When an O atom (bonded to 2 In and 2 Ga; 3.96 Å from the defect) at interstitial H (charge -1; as a hydroxyl; nearest metals Ga at 2.5 Å, Ga at 2.6 Å, Zn at 2.6 Å, In at 2.7 Å and Ga at 2.8 Å) in amorphous InGaZnO<sub>4</sub> quenched at 270 K/ps is calculated with r²SCAN (remark: not checked against measurements; a learned potential made the glass; it may ionize in a larger cell; metals trap two of the electrons, and in HSE06 such forms are almost never as stable as charge +1; includes a lasting rearrangement of the glass; without the cell's charged background, about 0.2 eV higher per unit of positive charge; with the core hole its sign may differ), the initial-state O 1s binding energy relative to the average for oxygen in the defect-free film is 0.23 eV and the ΔE<sub>B</sub>(O 1s, initial state) with respect to the same site in the defect-free cell is 0.20 eV.